Q: What does DD-PBE0 give for an O vacancy occupied by two H in amorphous In-Ga-Zn oxide with In:Ga:Zn = 1:4:1 (remark: a learned potential made the glass; not checked against measurements)?
A: The standard deviation over sites of the lowest single-hop migration barrier for H moving between metal atoms, charge state 0 is 0.34 eV, the site-to-site spread (one standard deviation) of the lowest elementary-hop barrier from two metal-coordinated H to one metal-coordinated H plus a hydroxyl in the 0 charge state is 0.46 eV and the H₂ formation barrier standard deviation over sites (lowest single hop from two metal-bound H, defect charge 0) is 0.15 eV.

Task: estimate the r2SCAN result for Pca2₁ ZrO₂ (ε_biax = 0%, (011) film, monodomain, axes: 1 long, 3 along P (P = 0 in fluorite)) (remark: not checked against measurements).
Answer: e33 piezoelectric coefficient -1.49 C m⁻², e31 piezoelectric coefficient -1.94 C m⁻², e32 piezoelectric coefficient -1.91 C m⁻², e15 piezoelectric coefficient -0.31 C m⁻² and e24 piezoelectric coefficient 0.74 C m⁻²

Q: What does PBE0-D3(BJ)/SMD//B3LYP-D4 with no outer waters give for the aqueous conversion of [Ru(NH3)(OH)4(H2O)] (octahedral, triplet) to [Ru(NH3)(OH)4] (trigonal bipyramidal, singlet) (balanced by liquid water) (remark: not checked against measurements)?
A: The ΔG°(25 °C) is -4.9 kJ/mol.

Q: What does HSE06-D3(BJ)//r2SCAN+rVV10 give for the etch step (*Si)GeH2Cl → *SiCl + GeH2(g) (GeH2 leaving) on Si(111), with one H on each top Si atom (1.15 nm² cell) (remark: r2SCAN+rVV10 missed its lab check on desorption)?
A: The net reaction energy after product desorption is 2.07 eV.

Task: estimate the ωB97X-D3(BJ) result for gaseous ZnCl2(SMe2) (name: dichloro(dimethyl sulfide)zinc).
Answer: centre-to-ligand Zn–Cl distance 2.145 angstrom, d(Zn–S) 2.417 angstrom, Cl–Zn–Cl angle 146 deg, Cl-Zn-S bond angle (min.) 106 deg and θ_max(Cl–Zn–S) 107 deg

Q: What does HSE06 give for a single Si vacancy in the near-interface region of SiO₂ on (110)-oriented Si (4.7 Å from interface 1 into the Si, bonded to 4 Si atoms) (remark: one site in one model)?
A: The total spin moment in charge state -1 is 1 μ_B, the minimum silicon–silicon separation across the vacancy in the -1 charge state is 2.70 angstrom and the highest Hirshfeld atomic spin density, on Si, q = -1 is 0.25 μ_B.

Q: What does r2SCAN+rVV10 give for one HCl molecule in SiO₂ in a low-density amorphous state (at the transition state in the bottleneck of one simulation cell, within a ring of 9 Si and 9 O, centered 2.72 Å from the nearest atom of the unperturbed glass, shortest contact H···O 2.71 Å) (remark: the glass is a bond-switching model; the top is approximate, as no saddle converged)?
A: The highest harmonic eigenfrequency of the guest with the glass immobilised is 2930 cm⁻¹, the guest harm. vib. freq. (2nd highest, glass fixed) is 240 cm⁻¹, the 3rd largest harmonic wavenumber of the guest species with the host immobilized is 170 cm⁻¹, the 4th highest guest harmonic frequency in the frozen-host approximation is 150 cm⁻¹ and the 5th highest guest harmonic frequency in the frozen-host approximation is 90 cm⁻¹.

Task: estimate the DD-PBE0 on HSE06 geometries result for an interstitial Fe atom (Feᵢ) in GaN (charge +3, spin 5/2, about C3v symmetry, nucleus: N with 1 Fe at 1.94 Å and 4 Ga at 2.05 to 2.15 Å, 1.94 Å from the atom with the most spin, mean of 3 alike).
Answer: ¹⁴N isotropic hyperfine coupling constant 5.25 MHz, nitrogen-14 anisotropic hyperfine parameter (A∥ − a)/2 -0.26 MHz, ¹⁴N nuclear quadrupole coupling constant 0.24 MHz and site spin magnetisation (Voronoi-cell integration) 0.252 electrons

Task: estimate the transition-state theory on rev-vdW-DF2//r2SCAN+rVV10 (no better than guessing on published processes) result for the initial uptake of RuO4 with no inhibitor on bare tetragonal W2N(001), of the β-Mo2N type versus amorphous SiO2 with 4.1 OH per nm² (precursor pressure at the surface 10 Pa) (remark: this method missed its lab check on sticking probabilities; first steps on ideal surfaces, not a film's selectivity; one patch of a glass that a learned potential made; the limits are for a further step that takes 1 s or no time; the slab has a lower form; this approach missed its lab check on selectivity; uptake on W2N(001) may be too high).
Answer: lower-bound log₁₀ uptake-rate ratio, W₂N(001)/SiO₂, at 150 °C 12.2, lower-bound log₁₀ uptake-rate ratio, W₂N(001)/SiO₂, at 250 °C 10.7, lower-bound log₁₀ uptake-rate ratio, W₂N(001)/SiO₂, at 350 °C 9.6, upper limit of the common logarithm of the ratio of the uptake rate on the (001) surface of W₂N to that on SiO₂ at 150 °C 24.7, upper limit of the common logarithm of the ratio of the uptake rate on the (001) surface of W₂N to that on SiO₂ at 250 °C 23.1 and upper limit of the common logarithm of the ratio of the uptake rate on the (001) surface of W₂N to that on SiO₂ at 350 °C 21.9

Q: What does RPBE on rescaled r2SCAN geometries give for C bound to the Ni vacancy in Ni₂Al₃ (P3̄m1) (C coordinated by 4 Al) (remark: not checked against measurements)?
A: The vacancy trapping energy of interstitial carbon neglecting zero-point energy (positive when trapping is favorable) is 0.92 eV and the trapping energy of interstitial carbon at the vacancy (positive if trapping is favourable, including r2SCAN zero-point energy) is 0.96 eV.

Task: estimate the r2SCAN-D4/SMD//B3LYP-D4 with no outer waters result for the aqueous conversion of [Cu(C2H5O7P2)(H2O)4]⁻ (distorted square pyramidal, doublet, ligand bound by 1 phosphoryl O, protonated at alcohol O and phosphoryl O) to [Cu(C2H5O7P2)(H2O)2]⁻ (seesaw, doublet, ligand bound by 2 phosphoryl O, protonated at alcohol O and phosphoryl O) (balanced by liquid water; ligand, in any protonation state: 1-hydroxyethane-1,1-diphosphonate) (remark: not checked against measurements).
Answer: ΔG°(25 °C) -2.4 kJ/mol

Task: estimate the rev-vdW-DF2 result for SiCH₃ on tetragonal MoSi₂(112) with Si termination (remark: the surface itself rearranges).
Answer: shortest Si(adsorbate)–Si(surface) bond length 2.38 angstrom, shortest Si-Mo distance (adsorbate Si, surface Mo) 2.67 angstrom, d_C–H of the adsorbed species 1.10 angstrom and d_C–Si of the adsorbed species 1.89 angstrom

Q: What does HSE06 give for a water molecule taken up intact or as two OH groups by a loosely packed amorphous InGaZnO₄ network of density 4.75 g/cm³ (at a site beside a void where it rests at charge 0 as two hydroxyls, with O bonded to Ga at 1.84 Å, In at 2.45 Å, and O bonded to Zn at 1.92 Å, In at 2.25 Å, Fermi level at the conduction band minimum, against water vapour) (remark: a learned potential made the glass; not checked against measurements, and a related check on crystals missed; without dispersion; one site in one model)?
A: The E_f (q = 0) is -1.39 eV.

Q: What does PBE0-D3(BJ)//ωB97X-D3(BJ) give for the loss of CO from W(C₆H₆)(CO)₃ to give W(C₆H₆)(CO)₂ in the gas phase (remark: not checked against measurements)?
A: The bond dissociation energy (BDE) at 0 K is 2.78 eV.

Task: estimate the r2SCAN+rVV10 result for the ligand transfer F* + Si(CH3)3(NMe2) → NMe2* + SiF(CH3)3, which hands NMe2 to a top Al atom (originally bonded to 3 O and 3 F) on fluorinated α-Al₂O₃(0001) with 15.3 F/nm² (1.37 nm² supercell) (remark: this method missed its lab check on barriers; a higher saddle may lie on the way; a surface atom is also pulled from its site; the product has a lower form).
Answer: overall barrier including desorption (largest rise from any state to a later one) 2.93 eV

Task: estimate the ωB97M-V//ωB97X-D3(BJ) result for the gas-phase dissociation MgH2⁺ (in loosely held pieces) → MgH⁺ + H (remark: not checked against measurements).
Answer: D(0 K) 2.45 eV

Task: estimate the rev-vdW-DF2 result for Al(CH₃CH(CH₂)CH₃)Br₂(ads) on Al₃Sc(111) terminated by a mixed Al/Sc layer (remark: this method missed its lab check on binding energies).
Answer: harmonic Gibbs free energy of adsorption at 10 Pa and 200 °C -0.75 eV, harmonic Gibbs free energy of adsorption at 10 Pa and 300 °C -0.47 eV and harmonic Gibbs free energy of adsorption at 10 Pa and 400 °C -0.19 eV

Q: What does r2SCAN-D4//ωB97X-D3(BJ) give for the reaction SF₂Br(g) + e⁻ → SFBr⁺(g) + F⁻(g) + e⁻ (remark: not checked against measurements)?
A: The 0 K thermochemical threshold energy is 8.44 eV.

Q: What does PBEsol give for O at the coincidence interface of Cu(111) with O-terminated α-Al2O3(0001) (area per solute 0.72 nm², supercell with 13:4 surface cells, rotation angle 13.9°, in-plane strains in Al₂O₃ of -4.2% and -4.2%) (remark: not checked against measurements; an idealized interface, with no sites tried inside the Al2O3)?
A: The solute binding energy at the most stable site relative to an interstitial site in bulk Cu, negative if bound is -1.14 eV.

Task: estimate the transition-state theory on optB88-vdW//r2SCAN+rVV10 result for the reaction C4H11OSi* + H2O → SiMe3(OMe) + OH* at a full inhibitor layer of methoxytrimethylsilane (bound by SiMe3(OMe) → SiC4H11O* + ½ H2; 2.5 per nm²) on bare Ru(0001) surface (surface cell area 1.57 nm², p = 10 Pa) (remark: r2SCAN+rVV10 missed its lab check on layers' densities and losses; includes a rearrangement of the surface; some of the layer's molecules broke further as it was packed; the loss may only thin the layer).
Answer: log10 of the net rate per site in s⁻¹ at 150 °C, ignoring competing reactions -2.3, log10 of the net rate per site in s⁻¹ at 250 °C, ignoring competing reactions -1.5, log10 of the net rate per site in s⁻¹ at 350 °C, ignoring competing reactions -0.9 and log10 of the net rate per site in s⁻¹ at 450 °C, ignoring competing reactions -0.5

Task: estimate the rev-vdW-DF2 result for scission of surface-bound C₂H₅ into surface-bound CH₃ and CH₂ on the Al/Rh termination of RhAl(110) (remark: not checked against measurements).
Answer: ΔrE for separately adsorbed species 0.54 eV

Q: What does r2SCAN on r2SCAN+rVV10 geometries give for the reaction S-S + HF → S-F + H-S of one molecule with one S-S bond in GeS₂ glass (lowest located in a site search for this bond type) (remark: barely checked against measurements; a learned potential made the glass; probably about 0.2 eV too low, to judge by coupled cluster on molecules)?
A: The ΔE‡ (relative to the separated gas molecule and glass) is 1.96 eV.

Q: What does r2SCAN give for Pca2₁ ZrO₂ with 6.25% Sc on cation sites, compensated by vacancies on 1.56% of O sites (film orientation (001), 0% biaxial strain, Zr₃₀Sc₂O₆₃ simulation cell, one quasi-random structure) (remark: not checked against measurements)?
A: The average clamped static dielectric constant is 25.6, the film k value (static, out-of-plane, fixed strain) is 28.1, the mean electronic dielectric constant is 4.98, the ε11^S (static, a = long axis) is 21.6, the ε22^S (static) is 27.1 and the static dielectric tensor component ε33 at fixed strain, with 3 along the polar axis c is 28.1.

Task: estimate the r2SCAN+rVV10 result for wurtzite AlN with Ga on 50% of the cation sites (stress-free, one quasi-random Al24Ga24N48 cell).
Answer: volume/cation 21.68 Å^3, c/a 1.619 and average internal cell parameter u, in units of c 0.3785

Task: estimate the HSE06 result for a Hf self-interstitial (Hfᵢ) in monoclinic HfO₂ (charge +1, spin 1/2, about C1 symmetry, nucleus: Hf with 7 O at 2.04 to 2.25 Å, 5.26 Å from the atom with the most spin).
Answer: site spin magnetisation (Voronoi-cell integration) 0.006 electrons and atomic d spin population ρd (PAW sphere) 0.005 electrons

Task: estimate the r2SCAN result for interstitial O at the asymmetric 61.9° grain boundary (1 -5 5)/(-7 -1 1) (Σ17) in bcc Mo (site ranked 7 of 60 from the most stable by a learned potential, 0.71 solute atoms per nm²) (remark: the solute changed the boundary's structure).
Answer: nearest-neighbor O-Mo distance (shortest) 2.13 angstrom, Bader charge of the O solute -1.25 e and Voronoi volume of the O solute 11.5 Å^3

Task: estimate the r2SCAN+rVV10 result for the reaction Y-O + H2O → Y-OH + H-O of one molecule with one Y-O bond in Y₂Si₂O₇ glass (one representative scissile bond (2.31 Å), attacked Y centre bound to 7 O, leaving-group O bound to 1 Si and 2 Y at 87° and 127° to the scissile bond) (remark: a learned potential made the glass; other bonds change too; the attacked bond doesn't fully break).
Answer: change in zero-point energy on reaction (from the free molecule and the empty glass) 0.06 eV

Task: estimate the HSE06 (partly with r2SCAN force constants) + T-matrix and Boltzmann transport result for a substitutional Y impurity at the Si site (YSi) in 3C-SiC (defects of charge -1 at 1 × 10²⁰ cm⁻³, no scattering by free electrons or holes) (remark: the same calculation in r2SCAN missed its lab check on dopants that give free carriers; the defect's scattering is probably a little low; from a small supercell, whose images affect the defect strongly).
Answer: avg. phonon-defect relaxation rate 1/τ_def (f = 2 THz) 1.3 ns⁻¹, avg. phonon-defect relaxation rate 1/τ_def (f = 3 THz) 20 ns⁻¹, avg. phonon-defect relaxation rate 1/τ_def (f = 4 THz) 650 ns⁻¹, avg. phonon-defect relaxation rate 1/τ_def (f = 6 THz) 100 ns⁻¹, avg. phonon-defect relaxation rate 1/τ_def (f = 8 THz) 110 ns⁻¹ and avg. phonon-defect relaxation rate 1/τ_def (f = 12 THz) 69 ns⁻¹

Q: What does HSE06 give for a F–vacancy defect pair (FO–VGe) in argutite (GeO₂) (minimum-energy configuration at every charge state) (remark: the supercell may bias an open shell's anisotropy; not checked against measurements)?
A: The CTL (-2/-3) referenced to the valence band edge, cell volume changed hydrostatically by -1.5% is 1.804 eV, the CTL (-2/-3) referenced to the valence band edge, cell volume changed hydrostatically by +1.5% is 1.737 eV, the defect level E(-2/-3) − Ev, (001) biaxial strain of -2% is 1.835 eV, the defect level E(-2/-3) − Ev, (001) biaxial strain of +2% is 1.715 eV, the thermodynamic transition level (-2/-3) relative to the valence band maximum, uniaxial stress along [100] giving -1% strain, energetically preferred orientation is 1.798 eV and the thermodynamic transition level (-2/-3) relative to the valence band maximum, uniaxial stress along [100] giving +1% strain, energetically preferred orientation is 1.778 eV.

Task: estimate the harmonic transition-state theory on optB88-vdW//rev-vdW-DF2 result for hydrogen transfer from adsorbed Ta(NH₂)Cl₂ to the N-terminated ε-TaN(101̄1) surface to form adsorbed Ta(NH)Cl₂ (remark: the same calculation in rev-vdW-DF2 missed its lab check on barriers).
Answer: base-10 logarithm of the forward reaction rate constant in s⁻¹ at 200 °C 4.2, base-10 logarithm of the forward reaction rate constant in s⁻¹ at 300 °C 5.7, base-10 logarithm of the forward reaction rate constant in s⁻¹ at 400 °C 6.8 and log10 of the site-normalized backward rate constant in s⁻¹ at unit coverages, 300 °C -8.2

Task: estimate the r2SCAN result for Hf5Sn3 (P63/mcm) (r2SCAN structure).
Answer: average Fermi velocity 3.87 ×10⁵ m/s

Q: What does r2SCAN give for Nb on Si's site in beta-Si3N4 (P63/m) (net spin 1 μB at charge 0 and 2 μB at charge -1) (remark: this method missed its lab check)?
A: The E(0/-1) - E_VBM is 3.33 eV and the E_CBM - E(0/-1) is 1.65 eV.